First-principles data

Calculations on ordered Na0.25Li0.75AuBr2 [R-3m] (under biaxial strain of +1.2% in the (0001) plane) with PBEsol yield a volume of 28 Å³/atom.